{"compound": "Ti2CoPt9", "space_group": "P4/mmm", "method": "DFT-r2SCAN", "mean Bader basin volume V_Bader of Ti [Å^3]": 8.7, "mean Bader basin volume V_Bader of Co [Å^3]": 10.1, "mean Bader basin volume V_Bader of Pt [Å^3]": 16.8}